Simulation summary

When the C_N–Zr_Al center in AlN (aluminum nitride) (charge +1, spin 1/2, about C3v symmetry, nucleus: Al with 4 N at 1.89 Å, 4.26 Å from the atom with the most spin, mean of 6 alike) is calculated with DD-PBE0 on HSE06 geometries, the ²⁷Al CQ is 1.09 MHz and the Voronoi spin population of the atom is 0.002 electrons.